Simulation summary

Bi4Cu4S9 (space group Pnma), interstitial H, in the growth that favours it most by r²SCAN with HSE06 band edges → formation energy with Fermi level in mid gap 1.06 eV
A15 Zr<sub>3</sub>Au(110) slab (space group #223), Au termination above Zr by r²SCAN → work function 4.18 eV
Cu<sub>2</sub>Zn<sub>0.5</sub>Mg<sub>0.5</sub>SiS<sub>4</sub> (space group #31), random mixed crystal by HSE06 → computed band gap 2.78 eV
Mg<sub>4</sub>Sb<sub>2</sub>O<sub>9</sub> (space group #165), iron at the magnesium position (Fe<sub>Mg</sub>), site 4d at 1/3 2/3 0.31 by r²SCAN with HSE06 band edges → emission width at 300 K (hole capture at charge 0) 0.64 eV